We ran DFT-PBEsol on rutile-type TiO2 with 1 In on the Ti sublattice and 1 Cl on the O sublattice per 16-formula-unit cell (most stable ordering identified (Cm), optimized at zero stress) (remark: not checked against measurements; the rutile cell can't hold a distortion that may lower it) and found that its frequency of the lowest optical mode at Γ in the 48-atom cell without LO-TO splitting is 43 cm-1 and its highest zone-centre optical phonon frequency in the 48-atom cell without LO-TO splitting is 816 cm-1.

We ran DFT-PBEsol on Ruddlesden-Popper Sr4Ti3O10 with 2 K_Sr + 2 Ta_Ti in a supercell of 2 formula units (most stable configuration found, fully relaxed cell, C2 symmetry) (remark: not checked against measurements; the Ruddlesden-Popper cell can't hold tilts that may lower it) and found that its frequency of the lowest optical mode at Γ in the 34-atom cell without LO-TO splitting is 38 cm-1 and its highest zone-centre optical phonon frequency in the 34-atom cell without LO-TO splitting is 858 cm-1.

When anatase TiO2 co-doped with 1 Al and 1 V on Ti sites per 16 formula units (lowest-energy ordering sampled, stress-free Pm structure) is calculated with DFT-PBEsol (remark: not checked against measurements), the frequency of the lowest optical mode at Γ in the 48-atom cell without LO-TO splitting is 62 cm-1 and the highest zone-centre optical phonon frequency in the 48-atom cell without LO-TO splitting is 833 cm-1.